Simulation summary

SiO2 on Si0.75Ge0.25(110) strained to Si, Si dangling bond (backed by three Si, a centre of the Pb family) with added OH near the interface, 0.8 Å into the Si0.75Ge0.25 from interface 2 | hybrid DFT (HSE06) (remark: one site in one model; shallow levels aren't counted; a lower structure may be missing) | defect charge q stable over the whole Si0.75Ge0.25 bandgap 0.00 e
C on Si's site near the interface of pseudomorphic Si0.75Ge0.25 on Si(001), 3.4 Å into the Si0.75Ge0.25 from interface 1 | TASK (remark: one site in one model; shallow levels aren't counted) | defect charge q stable over the whole Si0.75Ge0.25 bandgap 0.00 e
regular Hf atom (as a self-trapping site) near the interface of HfO2/SiO2 on Si0.75Ge0.25(001) strained to Si, 0.7 Å into the amorphous SiO2 from interface 2, the first interface of SiO2 with HfO2, at a site bonded to 5 O | DFT (r2SCAN) (remark: one site in one model; shallow levels aren't counted) | defect charge q stable over the whole Si0.75Ge0.25 bandgap 0.00 e